First-principles data

Q: What does r2SCAN give for AgCu2Al4 (R-3m)?
A: The density is 4.910 g/cm³, the mean distance to the nearest neighbour is 2.479 Å, the lattice constant a is 3.966 Å, the lattice constant c is 25.54 Å and the mean distance from the Al site to its first shell of neighbours is 2.569 Å.

Q: What does B3LYP give for MgHg2ZnTe4 (Pmm2) (-3% uniaxial strain along [001])?
A: The calculated band gap is 1.4 eV.

Task: estimate the PBEsol result for La3Ru2Ge3 (C2/m).
Answer: density of states within about 0.2 eV of the Fermi level 0.552 states/eV per atom

Q: What does PET-OMat-S (machine-learned potential) give for Zr4PdSi4 (C2/m)?
A: The lowest optical phonon at the zone centre (negative if imaginary) is 115.0 cm⁻¹.

Q: What does PBEsol give for ordered Ca3Mo0.5W0.5O6 (R-3) (+1% uniaxial strain parallel to [11-20]) (remark: doubtful)?
A: The hole mass (harmonic mean over directions) is 3.250 m_e.

Q: What does GW (G0W0@HSE06) give for Ge2H7NS (Cc)?
A: The calculated smallest direct gap is 5.146 eV.

Task: estimate the r2SCAN result for Y3Cu4Ge4 (Immm).
Answer: longest distance from Cu to its first shell of neighbours 2.607 Å

Q: What does PBEsol give for CdGePSb (Cc) (67% unlike-species pairs, P1 ordering) (remark: doubtful: the gap is so narrow that the bands may be crossed or inverted)?
A: The calculated band gap is 0.1 eV.

Q: What does HSE12s give for YCu2Sn2 (P4/nmm) (-1% equibiaxial strain in (001))?
A: The density of states within about 0.2 eV of the Fermi level is 0.284 states/eV per atom, the energy relative to the unstrained cell is 1.616 meV/atom and the mean in-plane stress, positive in tension is -1.283 GPa.

Task: estimate the AM05 result for Sr2MnReO6 (Fm-3m) (under 4 GPa pressure) (remark: doubtful).
Answer: net moment 0.2 μB/atom
Experimentally, Sr2MnReO6 (double perovskite, P21/c) at ambient pressure has a saturation moment per atom of 0.28 μB (4.2 K, at 5 T).

Q: What does rVV10 give for C2H6N10S2 (P-1)?
A: The hole mass (harmonic mean over directions) is 1.533 m_e, the shear modulus (Hill average) is 8.30 GPa, the Young's modulus (Hill average) is 22.36 GPa and the Poisson's ratio (Hill average) is 0.347.

Q: What does r2SCAN give for Rb2NaCoH6 (P-3m1)?
A: The elastic constant C33 is 50.48 GPa, the elastic constant C44 is 4.63 GPa, the Poisson's ratio (Hill average) is 0.227, the longitudinal speed of sound in a polycrystal is 3.228 km/s, the transverse speed of sound in a polycrystal is 1.918 km/s and the elastic Debye temperature is 248.1 K.